trigonal Ta3Mn8Si in P3m1 was studied in DFT (r2SCAN), where its states at the Fermi level per eV per atom of its element (Ta 5d) equals 0.72, its states at the Fermi level per eV per atom of its element (Mn 3d) equals 0.66 and its states at the Fermi level per eV per atom of its element (Si 3p) equals 0.15.